DFT results

WCl6 adsorbed on Si-terminated tetragonal WSi2(112) precovered with 3.2 N(CH3)2 per nm² (1.24 nm² cell) was studied in rev-vdW-DF2 (remark: it may split as it lands), where its shortest Cl-Si distance (adsorbate Cl, surface Si) equals 2.27 angstrom and its r_max(W–Cl), adsorbate-internal bonds equals 2.64 angstrom.